Calculated properties

When PtSSe(S-Pt-Se)/PtSe₂ on sliding AbC AcB → AbC BaC, PtSSe on top and its atoms listed from the bottom (stacking order: bottom → top, anions: uppercase, in-plane lattices: strained to match) is calculated with HSE06-D3(BJ) on r2SCAN+rVV10 geometries (remark: not checked against measurements), the change in the electrostatic potential jump, upper minus lower vacuum is -186.7 mV and the switchable 2D sheet polarization (half the size of the change in dipole per area normal to the plane) is 0.826 pC/m.
When a bilayer of boron phosphide on WSSe (Se-W-S from the bottom) sliding from AbA Bc to AbA Ca stacking (sites lettered from the bottom, anions in capitals, strained to a common lattice) is calculated with HSE06-D3(BJ) on r2SCAN+rVV10 geometries (remark: not checked against measurements; only one of the two stackings is stable, so it can't switch), the change in the electrostatic potential jump, upper minus lower vacuum is -23.6 mV and the switchable 2D sheet polarization (half the size of the change in dipole per area normal to the plane) is 0.104 pC/m.